Within DFT (PBEsol), KLi2Sb in R3m is found to have a cell volume per atom of 29.4 Å³/atom.
Within DFT (LDA), A15 Mo3Al in #223 is found to have a mean density of states in a window of roughly ±0.4 eV centred on EF of 0.416 states/eV per atom and a highest Γ-point phonon frequency of the simulation cell of 358.8 1/cm.
Sn7Ge3PbSi in #156 was studied in hybrid DFT (HSE06), where its calculated bandgap equals 0.00 eV.
YLu2Cd3 in #164 was studied in DFT (PBEsol), where its mean density of states in a window of roughly ±0.4 eV centred on EF equals 0.826 states/eV per atom and its YCd–LuCd mixing energy (Pm-3m endmembers as reference) equals -0.748 meV atom⁻¹.
GaAl2P3 in #44 (+3% biaxial (001) strain at constant perpendicular cell length) was studied in DFT (PBEsol), where its strain energy equals 20.73 meV atom⁻¹ and its average in-plane stress (tensile positive) equals 5.131 GPa.
Within DFT (r2SCAN), SrGaP in #156 is found to have a cell volume per atom of 24.4 Å³/atom.
Within DFT (r2SCAN), Cs4TlCl5 in #79 (ε = +2.4% along [100], all other strain components zero) is found to have a lowest zone-center optical phonon frequency (negative if imaginary) of 29.52 1/cm, a relative permittivity εr (electronic contribution, averaged over directions) of 2.521 and a polarization-averaged long-wavelength refractive index of 1.588.
Nb3Mo5 in #229 was studied in DFT (LDA), where its calculated bandgap equals 0.00 eV.
SrAgTeCl in #129 was studied in PET-OMAD-S (machine-learned potential), where its G_Hill equals 11.89 GPa, its Hill-averaged Young's modulus equals 32.34 GPa, its elastic constant C11 equals 71.38 GPa, its elastic constant C12 equals 27.53 GPa, its elastic constant C13 equals 27.85 GPa and its elastic constant C33 equals 45.39 GPa.
SrPdAuSi2 in #119 (uniaxially strained by -1.2% along [110]) was studied in LDA (VWN), where its mean density of states in a window of roughly ±0.2 eV centred on EF equals 0.458 states/eV per atom.
MgZnCd2S2Se2 in #6 was studied in DFT (LDA), where its electron effective mass m* equals 0.11 mₑ.
Within hybrid DFT (HSE06), Sr2AlO4 in #139 is found to have an E_f of -2.60 eV atom⁻¹.
Within r²SCAN-L, Mg2TeSe in P4/mmm is found to have a MgSe–MgTe mixing energy (Fm-3m endmembers as reference) of 54.51 meV atom⁻¹.
MgCd2Zn2Se5 in #119 (same cell size and shape as MgHg2Zn2Se5) was studied in hybrid DFT (HSE06), where its lowest zone-center optical phonon frequency (negative if imaginary) equals 39.04 1/cm.
Within DFT (r2SCAN), LaAlTe2 in #6 (uniaxially strained by -2.4% along [001]) (remark: without LO-TO splitting) is found to have an ω_max(Γ) of 288 1/cm.
Within PET-OMat-S (machine-learned potential), In4GaP2Sb3 in #160 is found to have an E_f of -0.12 eV atom⁻¹.